{"compound": "Ca3Cr2O7", "space_group": "I4/mmm", "method": "r2SCAN+U shifted to the HSE06 gap", "computed onset energy in excess of the band gap E_g [eV]": 0.28, "direct-transition absorption onset at α = 10 × 10⁴ cm⁻¹ [eV]": 2.63, "linear absorption coefficient (direct transitions, 589 nm) [per μm]": 0.00, "ideal PCE at 0.5 μm absorber thickness (direct transitions only) [%]": 10.1}
{"compound": "InUI6", "space_group": "R-3", "method": "r2SCAN+U shifted to the HSE06 gap", "computed onset energy in excess of the band gap E_g [eV]": 0.02, "direct-transition absorption onset at α = 10 × 10⁴ cm⁻¹ [eV]": 1.27, "linear absorption coefficient (direct transitions, 589 nm) [per μm]": 0.00, "ideal PCE at 0.5 μm absorber thickness (direct transitions only) [%]": 23.8}